Q: What does r2SCAN ΔSCF on r2SCAN+rVV10 geometries give for an N atom (bonded to 2 C and Zr; N-C 1.45 Å, N-Zr 2.11 Å) of intact adsorbed ZrCp(NMe2)3 on Ir(111)-(2×2)-O (θ = 1/4, fcc sites) (coverage 0.98 per nm²) (remark: not checked against measurements)?
A: The initial-state part of the N 1s shift (relative to N bonded to 2 C and Zr in gaseous ZrCp(NMe2)3, a mean over 3 such atoms, after adding the adsorbate-free surface's work function) is 1.56 eV.

Q: What does r2SCAN ΔSCF on r2SCAN+rVV10 geometries give for an N atom (in C6H18HfN3; bonded to 2 C and Hf) of the adsorbed product of the step Hf(NMe2)3* → Hf(NMe2)2* + NMe2* (earlier: Hf(NMe2)4 dissociates at its bond to NMe2) on bare Ge(100) in the p(2×2) buckled-dimer reconstruction (coverage 0.78 per nm²) (remark: not checked against measurements; the product may have lower forms)?
A: The initial-state part of the N 1s shift (relative to N bonded to 2 C and Hf in gaseous Hf(NMe2)4) is 2.34 eV.

Q: What does r2SCAN ΔSCF on r2SCAN+rVV10 geometries give for an N atom (in C9H24N3Zr; bonded to 2 C and Zr, and to Ti of the surface; one of 2 alike) of the adsorbed product of the step Zr(NEtMe)4 → Zr(NEtMe)3* + NEtMe* on bare TiN(100) surface (coverage 0.86 per nm²) (remark: its lab check passed, but had no case like this; the product may have lower forms)?
A: The initial-state part of the N 1s shift (relative to the substrate's own line) is 0.82 eV.

Q: What does r2SCAN ΔSCF on r2SCAN+rVV10 geometries give for an N atom (bonded to 2 C and Hf; N-C 1.45 to 1.46 Å, N-Hf 2.06 Å) of intact adsorbed Hf(NEtMe)4 on bare Cu(111) slab (coverage 0.67 per nm²) (remark: not checked against measurements)?
A: The initial-state part of the N 1s shift (relative to N bonded to 2 C and Hf in gaseous Hf(NEtMe)4, after adding the adsorbate-free surface's work function) is 1.48 eV.

Task: estimate the r2SCAN ΔSCF on r2SCAN+rVV10 geometries result for an N atom (in N2, which has no bond to the surface; bonded to N; one of 2 alike) of reacted N2O (split into N2 (with no bond to the surface) and O (on Si)) on Si(110) with a full monolayer of H, one bound to each top Si atom (coverage 0.80 per nm²) (remark: not checked against measurements; other products may be lower).
Answer: initial-state part of the N 1s shift (relative to N bonded to N in gaseous N2O) 0.02 eV

Q: What does r2SCAN ΔSCF on r2SCAN+rVV10 geometries give for an N atom (bonded to N and O) of intact adsorbed N2O on bare, unpassivated (-111) surface of the monoclinic polymorph of ZrO2 (coverage 0.75 per nm²) (remark: not checked against measurements)?
A: The initial-state part of the N 1s shift (relative to N bonded to N and O in gaseous N2O) is 0.69 eV.

Task: estimate the r2SCAN ΔSCF on r2SCAN+rVV10 geometries result for an N atom (bonded to O and Si of the surface; accepting an H bond from O) of adsorbed atomic N on amorphous SiO2 with 4.1 OH per nm² (coverage 0.69 per nm²) (remark: not checked against measurements; one small patch, and a learned potential made the glass; the surface is metastable, as it has a lower form; a bond of the surface opens; about the mean of a spin-split line).
Answer: initial-state part of the N 1s shift (relative to N bonded to 3 H in gaseous NH3) 2.78 eV

Q: What does r2SCAN ΔSCF on r2SCAN+rVV10 geometries give for an N atom (in C4H13N2OZr; bonded to 2 C and Zr; accepting an H bond from O; one of 2 alike) of the adsorbed product of the step O-Zr(NMe2)3* + H2O → O-Zr(NMe2)2(OH)* + HNMe2 (earlier: Zr(NMe2)4 binds at O-H and loses NMe2 as HNMe2) on (0001) face of hexagonal-phase La2O3 after hydroxylation, with OH at an areal density of 10.0 nm⁻² (coverage 0.83 per nm²) (remark: not checked against measurements; one of several forms of this termination; the surface is metastable, as it has a lower form; the product may have lower forms)?
A: The initial-state part of the N 1s shift (relative to N bonded to 2 C and Zr in gaseous Zr(NMe2)4) is -1.19 eV.